Simulation summary

hexagonal Zn3Au2Gd in P6/mmm by r²SCAN → magnitude of the Gd spin magnetic moment with spin-orbit coupling 7.09 μ_B, total spin magnetic moment with spin-orbit coupling 7.34 μB per formula unit
AgNpBr5 in C2/c by r²SCAN+rVV10 → magnitude of the Np spin magnetic moment with spin-orbit coupling 2.82 μ_B
monoclinic HgK2CsF6 in P21/c by r²SCAN → magnitude of the Hg spin magnetic moment with spin-orbit coupling 0.34 μ_B
monoclinic WNiLaNaO6 in P21/m by r²SCAN+U → magnitude of the Ni spin magnetic moment with spin-orbit coupling 1.70 μ_B
Y12Co6Bi in Im-3 by r²SCAN → magnitude of the Co spin magnetic moment with spin-orbit coupling 0.95 μ_B, total spin magnetic moment with spin-orbit coupling 1.12 μB per formula unit
monoclinic IrCl4F6 in P21/c by r²SCAN+rVV10 → magnitude of the Ir spin magnetic moment with spin-orbit coupling 1.01 μ_B, magnitude of the F spin magnetic moment with spin-orbit coupling 0.15 μ_B, total spin magnetic moment with spin-orbit coupling 2.83 μB per formula unit
MnNiRhSn in I-4m2 by r²SCAN → magnitude of the Mn spin magnetic moment with spin-orbit coupling 3.91 μ_B, magnitude of the Ni spin magnetic moment with spin-orbit coupling 0.55 μ_B, magnitude of the Rh spin magnetic moment with spin-orbit coupling 0.36 μ_B, total spin magnetic moment with spin-orbit coupling 4.78 μB per formula unit
tetragonal Pu3Cr2N6 in I4/mmm by r²SCAN → magnitude of the Cr spin magnetic moment with spin-orbit coupling 1.63 μ_B
monoclinic Pu2CsF6 in C2/m by r²SCAN → magnitude of the Pu spin magnetic moment with spin-orbit coupling 4.59 μ_B, total spin magnetic moment with spin-orbit coupling 10.70 μB per formula unit
Co5Ni4Pt4 in I4/m by r²SCAN → magnitude of the Co spin magnetic moment with spin-orbit coupling 2.09 μ_B, magnitude of the Ni spin magnetic moment with spin-orbit coupling 0.87 μ_B, magnitude of the Pt spin magnetic moment with spin-orbit coupling 0.34 μ_B, total spin magnetic moment with spin-orbit coupling 14.30 μB per formula unit
AmBrCl2 in Pm by r²SCAN+rVV10 → magnitude of the Am spin magnetic moment with spin-orbit coupling 5.66 μ_B, total spin magnetic moment with spin-orbit coupling 5.84 μB per formula unit
monoclinic NpLi3Ge2Se6 in C2/m by r²SCAN → magnitude of the Np spin magnetic moment with spin-orbit coupling 2.85 μ_B